(100) HfCoSi3 surface (Cmmm), 7.6 Å thick / r²SCAN+rVV10 / work function 4.69 eV